First-principles data

At the HSE06 level, orthorhombic Ga2In3AsP4 [Imm2] shows a calculated VBM–CBM gap of 1.4 eV. At the TPSS level, tetragonal TaMgN2 [P4/mmm] shows a calculated VBM–CBM gap of 0.0 eV.